Computed values

- ordered Sr0.25Ca0.75O3 (C2, No. 5): r²SCAN optical reflectance for 589 nm light 8.399 %, n(589 nm) 1.816, extinction coefficient κ (λ = 589 nm) 0.000, n(193 nm) 1.732, extinction coefficient κ (λ = 193 nm) 0.320
- C14H8Fe2N6O4S4 (P-1), at 6 GPa: rVV10 (remark: doubtful: the cell isn't fully relaxed) mh* (harmonic average over directions) 1.951 mₑ, largest single-site spin moment (m_max) 0.970 μB
- Sc2In2AlN5 (R-3m), R-3m order with 25% unlike pairs: GGA-PBEsol mh* (harmonic average over directions) 0.724 mₑ, energy relative to the R-3m ordering with 0% unlike pairs 11.63 meV atom⁻¹
- Zn5CdTe6 (P3m1, No. 156): r²SCAN density ρ 5.631 g/cm³, average nearest-neighbor distance ⟨dNN⟩ 2.658 Å, a 4.369 Å, cell parameter along the c axis 21.50 Å, ⟨d⟩ from the Zn site to its 4 NNs 2.660 Å